Calculated properties

Q: What does PBEsol give for Hf4Zr3N8 [C2/m]?
A: The N(E) within ~0.4 eV of EF is 0.207 states/eV per atom.

Task: estimate the PBEsol result for V3WRu2 [Cmmm].
Answer: incompressibility 273 GPa

Q: What does r²SCAN+SOC give for the cubic Rb3Bi (110) surface (12.6 Å slab) (remark: doubtful: it includes the strain energy of another functional's geometry)?
A: The surface energy γ is 0.20 J/m².

Task: estimate the PBEsol result for InGa5Bi6 [C2/m].
Answer: energy of mixing ΔE_mix (reference states: InBi and GaBi, both in space group P4/mmm) 3.361 meV per atom